Q: What does GGA-PBEsol give for Ba4Pt2AuZn (P-6m2, No. 187) ((11-20)-plane biaxial strain: +0.8%)?
A: The average volume per atom is 37.6 Å3/atom.

Q: What does DFT-LDA give for W3TiC2Ge2 (P3m1, No. 156)?
A: The average volume per atom is 12.8 Å3/atom.

Task: estimate the r2SCAN+rVV10 result for tin(II) oxalate (C2/c, No. 15) ((001)-plane biaxial strain: -1.5%).
Answer: average volume per atom 12.9 Å3/atom

Task: estimate the GGA-PBEsol result for TaAsTe (Immm, No. 71).
Answer: average volume per atom 20.5 Å3/atom